Calculated properties

We ran HSE06 on r2SCAN geometries on a metal with a share of the trapped electrons at an O vacancy holding one H (charge -1; with two electrons trapped on metals) in melt-quenched amorphous InGaZnO₄ (quench rate 270 K/ps) (remark: such values missed their lab check; a learned potential made the glass; most sites may ionize in a larger cell; some sites include a lasting rearrangement of the glass; most sites are probably less stable than at charge +1) and found that its mean absolute ⁷¹Ga NQCC (C_Q) across 4 sites where that atom is Ga is 20.4 MHz, its magnitude of the weakest ⁷¹Ga NMR quadrupolar coupling C_Q among 4 such Ga sites is 18.4 MHz, its largest absolute ⁷¹Ga NQCC (C_Q) across 4 sites where that atom is Ga is 25.0 MHz and its ⁷¹Ga NMR C_Q magnitude spread (1σ, 4 sites where that atom is Ga) is 3.1 MHz.